{"compound": "K3Sn3Sb2As", "space_group": "#36", "method": "HSE06", "computed minimum direct energy gap [eV]": 0.92}
{"compound": "Tl2Sb", "space_group": "Pnma", "method": "r2SCAN", "magnetization M [μB/atom]": 0.00}